Calculated properties

According to r²SCAN, Hf5ZrSn2Ge [Amm2] has a theoretical energy band gap of 0.0 eV.
At the mBJ level, K2HgSiTe4 [I-42m] (+1.5% uniaxial strain along [001], other dimensions held) shows a theoretical energy band gap of 1.4 eV.
According to LDA+SOC, Co$_3$Ni [R$\bar{3}$m] (-1.5% biaxial strain in the (0001) plane) has a theoretical energy band gap of 0.0 eV.
At the DFT-LDA level, C$_2$F$_6$Se [P2$_1$/m] (at 3 GPa) shows a theoretical energy band gap of 2.7 eV.
According to HSE06+D3, Cl [Cmce] (at 1.5 GPa) has a theoretical energy band gap of 4.3 eV.
At the HSE level, La$_6$PAs$_5$ [C2/m] (remark: doubtful: the gap is so narrow that the bands may be crossed or inverted) shows a theoretical energy band gap of 0.0 eV.
At the WC level, Cr$_2$B$_3$ [Cmcm] shows a theoretical energy band gap of 0.0 eV.
According to DD-r²SCANH, Sr$_2$SnS$_3$ [C2/c] has a theoretical energy band gap of 3.1 eV.